Computed values

interstitial B at the Σ5 (310)[001] symmetric tilt grain boundary in fcc Cu, one B atom per 0.20 nm² of boundary, pulled along its normal at 0 K with the lateral lattice held, 40-site bicrystal 3.6 Å across at its narrowest with boundaries 12 Å apart, strain counted from the clean bicrystal's length, tension positive
functional: r²SCAN
normal stress σ_n (ε = 0%): -2.6 GPa
normal stress σ_n (ε = 3%): 3.1 GPa
normal stress σ_n (ε = 6%): 8.0 GPa
normal stress σ_n (ε = 9%): 11.5 GPa
normal stress σ_n (ε = 12%): 14.6 GPa
normal stress σ_n (ε = 15%): 17.1 GPa

Σ3 (111)[1-10] symmetric tilt grain boundary in L12 Al3Sc, 40-site bicrystal, 5.8 Å wide at its narrowest, GBs every 12 Å, 450 eV basis cutoff, strained along the GB normal at 0 K with lateral lattice constants fixed, ε = 0 at the pristine bicrystal length, positive = tensile
functional: r²SCAN
normal stress σ_n (ε = 0%): 0.2 GPa
normal stress σ_n (ε = 3%): 5.4 GPa
normal stress σ_n (ε = 6%): 9.2 GPa
normal stress σ_n (ε = 9%): 12.0 GPa
normal stress σ_n (ε = 12%): 13.8 GPa
normal stress σ_n (ε = 15%): 14.5 GPa

the Σ9 (221)[1-10] symmetric tilt grain boundary in fcc Au, pulled along its normal at 0 K with the lateral lattice held, 76-site bicrystal 5.8 Å across at its narrowest with boundaries 13 Å apart, 450 eV cutoff, strain counted from the clean bicrystal's length, tension positive
functional: GGA-PBEsol
remark: not fully relaxed
normal stress σ_n (ε = 18%): 9.1 GPa

a perfect crystal of hcp Ru, pulled normal to (10-11) at 0 K with the lateral lattice held and no shear, in its smallest cell, which allows no slip, tension positive
functional: GGA-PBEsol
normal stress σ_n (ε = 0%): 0.0 GPa
normal stress σ_n (ε = 3%): 16.8 GPa
normal stress σ_n (ε = 6%): 29.5 GPa
normal stress σ_n (ε = 9%): 38.6 GPa
normal stress σ_n (ε = 12%): 44.8 GPa
normal stress σ_n (ε = 15%): 48.5 GPa

Σ3 (111)[1-10] symmetric tilt grain boundary in fluorite CoSi2, 30-site bicrystal, 3.8 Å wide at its narrowest, GBs every 15 Å, 450 eV basis cutoff, strained along the GB normal at 0 K with lateral lattice constants fixed, ε = 0 at the pristine bicrystal length, positive = tensile
functional: GGA-PBEsol
remark: a lower structure of the boundary may exist; the cell has a further fault beside this boundary
normal stress σ_n (ε = 15.75%): 29.1 GPa